Simulation summary

HSE06 hybrid DFT predicts that LuAlTa2O8 (space group Imm2) has a formation energy of -3.12 eV/atom. r2SCAN meta-GGA gives VIr$_{3}$ (space group P6$_{3}$/mmc) a formation energy of -0.55 eV/atom. SOGGA gives ordered MgSnP$_{1.5}$As$_{0.5}$ (space group C2) a formation energy of -0.24 eV/atom. DFT-LDA predicts that MgCd$_{6}$O$_{7}$ (space group Imm2) has a formation energy of -1.31 eV/atom. RPA@r2SCAN gives TiRuPtAl (space group F$\bar{4}$3m) a formation energy of -0.86 eV/atom. BLYP+SOC predicts that Mg$_{4}$AgAl (space group I422) has a formation energy of -0.14 eV/atom. r2SCAN meta-GGA predicts that Na2AuPO4 (space group I-42m) has a formation energy of -1.80 eV/atom. DFT (PBEsol) predicts that In$_{5}$N$_{2}$PAs$_{2}$ (space group Cm) has a formation energy of 0.01 eV/atom. r2SCAN meta-GGA predicts that LaAg$_{3}$Au (space group Imm2) has a formation energy of -0.33 eV/atom. HSE06 hybrid DFT predicts that Ag$_{2}$FeSiS$_{4}$ (space group Fmm2) has a formation energy of -0.58 eV/atom. TM gives Sc$_{2}$RuZn$_{2}$ (space group I4/mmm) a formation energy of -0.40 eV/atom. DFT (PBEsol) gives Ag₂SSeSnTe (space group Cc, No. 9) a formation energy of -0.15 eV/atom.